Computed values

Compound	Symmetry	Method	Distance to the next valence band [eV]
K2Mg(NH2)4	P21/c	r2SCAN meta-GGA	0.00
K2HgTiO4	C2	r2SCAN meta-GGA	0.51
C13H9ClN2O4	P-1	r2SCAN+rVV10	0.04
C18H14N2O2S2	P2_1/c	r2SCAN+rVV10	0.00
K3VO3Se	R3c	r2SCAN meta-GGA	0.00
RbPbLaBr6	P-31c	r2SCAN+rVV10	0.00
Ac3O4Br	Cmcm	r2SCAN meta-GGA	0.00
CaS2O7	P-1	r2SCAN meta-GGA	0.01
Ca(HSeO4)2·H2O	P21/c	r2SCAN+rVV10	0.00
CsGaTe2	C2/c	r2SCAN+rVV10	0.00
Cs2LiGaF6	P-3m1	r2SCAN meta-GGA	0.00
K3BeCl5	I4/mcm	r2SCAN+rVV10	0.05